With transition-state theory on HSE06-D3(BJ)//r2SCAN+rVV10, we obtain for the reaction O-[C4H12NSi]* + Ru(EtCp)2 → O-Ru(EtCp)* + [C4H12NSi]EtCp (Ru(EtCp)2 = bis(ethylcyclopentadienyl)ruthenium) at a full inhibitor layer of bis(dimethylamino)dimethylsilane (bound by SiMe2(NMe2)2 + H* → SiC4H12N* + C2H7N; 2.1 per nm²) on amorphous SiO₂ with 4.1 OH/nm² (1.45 nm² slab cell, gas phase at 10 Pa) (remark: not checked against measurements; from a constrained structure, not a true saddle; one patch of a glass that a learned potential made; the slab has a lower form; with estimated vibrations) a log10 of the rate constant of the reaction from the adsorbed state in s⁻¹ (250 °C) of -32.6.